Calculated properties

bare (110) facet of GaSb, etch step (*Sb)2(*SbBr)GaBr → the surface without it + GaBr(g) (GaBr leaving; once the site has reacted with 1 Br2), cell area 1.58 nm² / r2SCAN+rVV10 (remark: not checked against measurements; it's only for a move to another site; the saddle may be that of another motion) / activation energy barrier 1.77 eV / backward barrier from the adsorbed product state 0.82 eV / overall barrier including desorption (largest rise from any state to a later one) 2.07 eV
hydroxylated β-Ga$_2$O$_3$(010) with 5.8 terminal and 5.8 bridging OH per nm², etch step *Ga + *OH + HI(g) → *Ga-I + H2O(g) (HI turning OH into H2O), in-plane cell area of 1.37 nm² / rev-vdW-DF2//r2SCAN+rVV10 (remark: not checked against measurements; a barrierless path may exist; a higher saddle may lie on the way; the saddle covers only a later part of the step) / activation energy relative to the start of the reaction path 0.19 eV / barrier height relative to the separated reactants -0.89 eV
OH-covered a-SiO$_2$ with 4.1 OH nm⁻², reaction O-H* + O-PCl2* → (O)2PCl* + HCl (later ligand exchange; following O-H* + PCl3 → O-PCl2* + HCl; the grafted P is bonded to one O of the surface), surface supercell of 1.45 nm² / rev-vdW-DF2//r2SCAN+rVV10 (remark: r2SCAN+rVV10 missed its lab check on barriers; one patch of a glass that a learned potential made) / barrier height 1.03 eV / backward barrier from the adsorbed products 1.02 eV
Ge(100)-(2×1), with one H on each dimer atom, etch step (*Ge)2GeF2 + F(g) → (*Ge)GeF3 + *Ge• (F• breaking the Ge-Ge back bond; once the site has reacted with 1 HF), 1.28 nm² cell / rev-vdW-DF2//r2SCAN+rVV10 (remark: r2SCAN+rVV10 missed its lab check on barriers; a barrierless path may exist; its electronic state is in doubt; semilocal DFT tends to lower or remove radicals' barriers; the saddle covers only part of the step; the saddle may be that of another motion) / activation energy from the initial state 0.13 eV / TS energy relative to separated reactants -3.17 eV / E$_a$,reverse relative to an intermediate 0.45 eV
β-Si3N4(0001) with 6.0 F and 6.0 NH per nm², ligand transfer F* + GeCl4 → Cl* + GeFCl3, which hands Cl to a top Si atom (originally bonded to 3 N and 1 F), 1.50 nm² cell / RPBE//r2SCAN+rVV10 (remark: r2SCAN+rVV10 missed its lab check on barriers) / ΔE‡ relative to the adsorbed state 2.92 eV / TS energy relative to separated reactants 3.15 eV / backward barrier from the adsorbed product state 2.01 eV / overall barrier including desorption (largest rise from any state to a later one) 3.15 eV
OH-covered a-Ta$_2$O$_5$ with 4.7 OH nm⁻², reaction O-Ta(NtBu)(NEt2)2* + H2O → O-Ta(NtBu)(NEt2)(OH)* + HNEt2 (co-reactant's ligand exchange; following O-H* + Ta(NtBu)(NEt2)3 → O-Ta(NtBu)(NEt2)2* + HNEt2; the grafted Ta is bonded to one O of the surface), surface supercell of 1.27 nm² / r2SCAN+rVV10 (remark: this method missed its lab check on barriers; one patch of a glass that a learned potential made; the starting surface has a lower form) / transition-state energy relative to the adsorbed state 0.36 eV / transition state energy with respect to the isolated reactants -0.41 eV / backward barrier from the adsorbed products 0.83 eV / overall energy barrier including desorption (largest rise from any state to a later one) 0.86 eV
non-crystalline Al$_2$O$_3$ with 7.2 F atoms per square nanometre, ligand transfer F* + Zn(CH3)2 → CH3* + ZnF(CH3), which hands CH3 to a top Al atom (originally bonded to 2 O and 2 F), cell area 1.11 nm² / rev-vdW-DF2//r2SCAN+rVV10 (remark: r2SCAN+rVV10 missed its lab check on barriers; one patch of a glass that a learned potential made; the surface is metastable, as it has a lower form) / ΔE‡ relative to the adsorbed state 0.54 eV / TS energy relative to separated reactants 0.10 eV / backward barrier from the adsorbed product state 0.86 eV
Si(100)-(2×1), with one F on each dimer atom, etch step (*Si)2SiF2 + Cl(g) → (*Si)SiClF2 + *Si• (Cl• breaking the Si-Si back bond; once the site has reacted with 1 F2), 1.18 nm² cell / r2SCAN+rVV10 (remark: this method missed its lab check on barriers; no saddle was found; semilocal DFT tends to lower or remove radicals' barriers; the path was followed in a higher electronic state) / activation energy from the initial state 0.00 eV
bare (110) facet of GaP, etch step ClF3(g) → Cl (on 1 P) + F (on 1 Ga and 1 P) + 2 F (each on 1 Ga), with the surface's Ga-P parted (ClF3 breaking its Cl-F bond), cell area 1.25 nm² / r2SCAN+rVV10 (remark: not checked against measurements; no saddle was found) / activation energy from the initial state 0.00 eV
otherwise clean InSb(110), reaction PH3(g) + CH3* → PH2* + CH4(g) (exchange with a surface group; the molecule's H atom bonds to the surface group's C atom, and the rest of the molecule stays on the surface) at a surface In atom, a neighbouring Sb bears H, 1.80 nm² cell / rev-vdW-DF2//r2SCAN+rVV10 (remark: not checked against measurements) / transition-state energy relative to the adsorbed state 1.07 eV / transition state energy with respect to the isolated reactants 0.51 eV / backward barrier from the adsorbed products 1.39 eV
clean (001)-oriented slab of monoclinic HfO$_2$, etch step Cl2(g) → Cl (on 1 Hf and 1 O) + Cl (on 2 Hf), with the surface's Hf-O formed, and Hf-O parted (Cl2 breaking its Cl-Cl bond), cell area 1.06 nm² / RPBE//r2SCAN+rVV10 (remark: not checked against measurements; a barrierless path may exist; a higher saddle may lie on the way; the saddle covers only a later part of the step; the saddle may be that of another motion; the surface is metastable, as it has a lower form) / activation energy from the initial state -0.02 eV / TS energy relative to separated reactants -0.39 eV / overall activation barrier (maximum energy increase from any state to a subsequent one) 0.00 eV
OH-covered a-InGaZnO$_4$ with 6.9 OH nm⁻², reaction O-WCl4* + H2O → O-WCl3(OH)* + HCl (co-reactant's ligand exchange; following O-H* + WCl5 → O-WCl4* + HCl; the grafted W is bonded to one O and one OH of the surface), surface supercell of 1.16 nm² / RPBE//r2SCAN+rVV10 (remark: r2SCAN+rVV10 missed its lab check on barriers; a higher saddle may lie on the way; a lower path may exist; one patch of a glass that a learned potential made; the barrier may be largely the molecule's release from another site; the reference surface relaxed to a lower form; the starting fragment isn't quite the equation's) / transition-state energy relative to the adsorbed state 1.27 eV / transition state energy with respect to the isolated reactants 0.98 eV / barrier for the back reaction out of an intermediate -0.26 eV
hexagonal BN monolayer, reaction H2O → OH* + H* (dissociative adsorption), simulation cell of area 1.35 nm² / rev-vdW-DF2//r2SCAN+rVV10 (remark: r2SCAN+rVV10 missed its lab check on barriers) / transition-state energy above the adsorbed reactants 1.45 eV / E$_{TS}$ relative to the separated reactants 1.32 eV / reverse activation barrier E$_a$,r 0.26 eV / overall E$_a$ (max. rise from any state to a later state) 1.45 eV
Ru(10$\bar{1}$0) with a terrace Cl coverage of 1.1 nm⁻², etch step *RuOCl2 + *Cl → RuOCl3(g) (the Ru is an adatom, and takes Cl from the terrace), cell area 0.92 nm² / RPBE//r2SCAN+rVV10 (remark: not checked against measurements; its electronic state is in doubt; r2SCAN+rVV10's magnetism here may be an artefact) / activation energy barrier 0.52 eV / backward barrier from the adsorbed product state -0.05 eV
hydroxylated monoclinic ZrO2(-111), with 2.3 terminal OH, 2.3 bridging OH and 2.3 H2O per nm², reaction O-H* + Sn(NMe2)4 → O-Sn(NMe2)3* + HNMe2 (first ligand exchange), 1.33 nm² cell / r2SCAN+rVV10 (remark: this method missed its lab check on barriers; a barrierless path may exist; a lower path may exist) / transition-state energy relative to the adsorbed state 0.07 eV / transition state energy with respect to the isolated reactants -1.32 eV / backward barrier from the adsorbed products 0.10 eV
clean Pt(111), reaction WCl4* → WCl3* + Cl* (further dissociation; following WCl5 → WCl4* + Cl*; the grafted W is bonded to three Pt of the surface), surface supercell of 1.07 nm² / RPBE//r2SCAN+rVV10 (remark: not checked against measurements; its electronic state is in doubt) / barrier height 0.07 eV / reverse activation barrier E$_a$(rev) 0.08 eV